Within r²SCAN-D4//ωB97X-D3(BJ), the gas-phase dissociative electron attachment e⁻ + Rh(NMe2)3 → Rh(NMe2)2 + NMe2⁻ (remark: not checked against measurements) is found to have a 0 K thermochemical limit for the reaction of 2.15 eV.
Within r²SCAN-D4//ωB97X-D3(BJ), ion-pair production in the gas phase (e + HfHF3 → HfF3⁺ + H⁻ + e) (remark: not checked against measurements) is found to have a 0 K thermochemical limit for the reaction of 10.66 eV.
Within B2GP-PLYP-D3(BJ)//ωB97X-D3(BJ), the process InHI2(g) + e⁻ → InHI(g) + I⁺(g) + 2e⁻ (remark: not checked against measurements) is found to have a 0 K thermochemical limit for the reaction of 13.09 eV.
Within ωB97M-V//ωB97X-D3(BJ), the reaction NiCl2(py)(g) + e⁻ → NiCl2⁻(g) + C5H5N(g) (py: pyridine) (remark: not checked against measurements) is found to have a 0 K thermochemical limit for the reaction of -1.57 eV.
Within CCSD(T)//ωB97X-D3(BJ), the S⁺ + OH⁻ ion-pair channel in electron collisions with gas-phase S(OH) (remark: not checked against measurements) is found to have a 0 K thermochemical limit for the reaction of 11.67 eV.
electron-attachment-induced dissociation of gaseous NiF into F⁻ and a neutral nickel atom was studied in r²SCAN-D4//ωB97X-D3(BJ) (remark: not checked against measurements; an electronic state is unsure), where its 0 K thermochemical limit for the reaction equals 1.10 eV.
the gas-phase ion-pair formation e⁻ + GaMe(SMe) → Ga(SMe)⁺ + CH3⁻ + e⁻ was studied in B2GP-PLYP-D3(BJ)//ωB97X-D3(BJ) (remark: not checked against measurements), where its 0 K thermochemical limit for the reaction equals 9.44 eV.
the gas-phase dissociative ionization e⁻ + Me2NNH2 → CH3N(CH2)NH2⁺ + H + 2 e⁻ (parent molecule: 1,1-dimethylhydrazine) was studied in CCSD(T)//ωB97X-D3(BJ), where its 0 K thermochemical limit for the reaction equals 9.51 eV.
dissociative ionization of gaseous TeO2(OH) to TeO2⁺ + OH + 2e⁻ by electron impact was studied in B2GP-PLYP-D3(BJ)//ωB97X-D3(BJ) (remark: not checked against measurements), where its 0 K thermochemical limit for the reaction equals 12.17 eV.
Within PBE0-D3(BJ)//ωB97X-D3(BJ), the gas-phase dissociative electron attachment e⁻ + Ga(MeCp)Me2 → Ga(MeCp)Me⁻ (rearranged) + CH3 (remark: not checked against measurements) is found to have a 0 K thermochemical limit for the reaction of 1.54 eV.
the gas-phase dissociative electron attachment e⁻ + AcOnBu → CH3CH2CH2CH2O + CH3CO⁻ (parent molecule: butyl acetate) was studied in PBE0-D3(BJ)//ωB97X-D3(BJ) (remark: not checked against measurements), where its 0 K thermochemical limit for the reaction equals 3.83 eV.
the H2S⁺ + O + 2e⁻ channel in electron ionization of gaseous S(O)H2 was studied in B2GP-PLYP-D3(BJ)//ωB97X-D3(BJ) (remark: not checked against measurements), where its 0 K thermochemical limit for the reaction equals 12.96 eV.
Within ωB97M-V//ωB97X-D3(BJ), the process BI2(g) + e⁻ → BI(g) + I⁺(g) + 2e⁻ (remark: not checked against measurements) is found to have a 0 K thermochemical limit for the reaction of 12.31 eV.
Within B2GP-PLYP-D3(BJ)//ωB97X-D3(BJ), the gas-phase dissociative ionization e⁻ + BMe3(NMe3) → BMe3⁺ + NMe3 + 2 e⁻ (remark: not checked against measurements) is found to have a 0 K thermochemical limit for the reaction of 10.43 eV.
the process HfCl2(NH2)2(g) + e⁻ → HfCl(NH2)2(g) + Cl⁺(g) + 2e⁻ was studied in PBE0-D3(BJ)//ωB97X-D3(BJ) (remark: not checked against measurements), where its 0 K thermochemical limit for the reaction equals 18.28 eV.
Within CCSD(T)//ωB97X-D3(BJ), the electron-induced cleavage of a free Pt(OH)2 molecule into neutral Pt(OH), the OH⁺ fragment ion and 2 outgoing electrons (remark: not checked against measurements; a ground state's spin is unsure) is found to have a 0 K thermochemical limit for the reaction of 16.37 eV.
the gas-phase dissociative ionization e⁻ + SiEtF3 → SiEtF2⁺ + F + 2 e⁻ was studied in ωB97M-V//ωB97X-D3(BJ) (remark: not checked against measurements), where its 0 K thermochemical limit for the reaction equals 14.42 eV.
Within PBE0-D3(BJ)//ωB97X-D3(BJ), the polar dissociation of an isolated MoF2(OH) molecule to MoF2⁺ and OH⁻ by electron impact (remark: not checked against measurements) is found to have a 0 K thermochemical limit for the reaction of 11.55 eV.
the gas-phase dissociative ionization e⁻ + Hnacnac → CH3NC(CH3)CHC(CH3)NH⁺ (rearranged) + CH3 + 2 e⁻ (parent molecule: N,N'-dimethyl-2,4-pentanediimine (enamine)) was studied in ωB97M-V//ωB97X-D3(BJ), where its 0 K thermochemical limit for the reaction equals 7.79 eV.
Within B2GP-PLYP-D3(BJ)//ωB97X-D3(BJ), the gas-phase dissociative electron attachment e⁻ + TiF4(py) → TiF4⁻ + pyridine (py: pyridine) (remark: not checked against measurements) is found to have a 0 K thermochemical limit for the reaction of -0.73 eV.
the SiOI⁺ + I + 2e⁻ channel in electron ionization of gaseous SiOI2 was studied in r²SCAN-D4//ωB97X-D3(BJ) (remark: not checked against measurements), where its 0 K thermochemical limit for the reaction equals 11.46 eV.
Within PBE0-D3(BJ)//ωB97X-D3(BJ), the process TeCl3(g) + e⁻ → TeCl2(g) + Cl⁺(g) + 2e⁻ (remark: not checked against measurements) is found to have a 0 K thermochemical limit for the reaction of 14.73 eV.
Within B2GP-PLYP-D3(BJ)//ωB97X-D3(BJ), ion-pair production in the gas phase (e + SnClI3 → SnClI2⁺ + I⁻ + e) (remark: not checked against measurements) is found to have a 0 K thermochemical limit for the reaction of 7.35 eV.
Within B2GP-PLYP-D3(BJ)//ωB97X-D3(BJ), the gas-phase dissociative ionization e⁻ + Mo(cod)(CO)2 → Mo(cod)(CO)⁺ + CO + 2 e⁻ (cod: 1,5-cyclooctadiene) (remark: not checked against measurements) is found to have a 0 K thermochemical limit for the reaction of 8.02 eV.
Within ωB97M-V//ωB97X-D3(BJ), the RuI2(CO)3⁻ + CO⁺ ion-pair channel of gas-phase RuI2(CO)4 under electron impact (remark: not checked against measurements) is found to have a 0 K thermochemical limit for the reaction of 12.61 eV.
Within ωB97M-V//ωB97X-D3(BJ), the process CF3CHF(g) + e⁻ → CF3CH(g) + F⁺(g) + 2e⁻ (parent molecule: 1,2,2,2-tetrafluoroethyl radical) (remark: not checked against measurements) is found to have a 0 K thermochemical limit for the reaction of 22.65 eV.
Within ωB97M-V//ωB97X-D3(BJ), the process RhF(NH2)(g) + e⁻ → Rh(NH2)(g) + F⁺(g) + 2e⁻ (remark: not checked against measurements; a ground state's spin is unsure) is found to have a 0 K thermochemical limit for the reaction of 21.61 eV.
Within PBE0-D3(BJ)//ωB97X-D3(BJ), the gas-phase dissociative ionization e⁻ + SiCl2(py) → SiCl(py)⁺ + Cl + 2 e⁻ (py: pyridine) (remark: not checked against measurements) is found to have a 0 K thermochemical limit for the reaction of 10.02 eV.
Within PBE0-D3(BJ)//ωB97X-D3(BJ), the gas-phase dissociative ionization e⁻ + c-C6H12 → C6H11 (SMILES [CH]1CCCCC1) + H⁺ + 2 e⁻ (parent molecule: cyclohexane) is found to have a 0 K thermochemical limit for the reaction of 17.64 eV.
Within ωB97M-V//ωB97X-D3(BJ), the gas-phase ion-pair formation e⁻ + SH(NEt2) → SH⁻ + NEt2⁺ (rearranged) + e⁻ (remark: not checked against measurements) is found to have a 0 K thermochemical limit for the reaction of 5.33 eV.
electron-impact polar dissociation of PdI gas to I⁻ + Pd⁺ was studied in B2GP-PLYP-D3(BJ)//ωB97X-D3(BJ) (remark: not checked against measurements), where its 0 K thermochemical limit for the reaction equals 7.39 eV.
Within CCSD(T)//ωB97X-D3(BJ), the SiBrI2⁺ + F + 2e⁻ channel in electron ionization of gaseous SiFBrI2 (remark: not checked against measurements) is found to have a 0 K thermochemical limit for the reaction of 13.57 eV.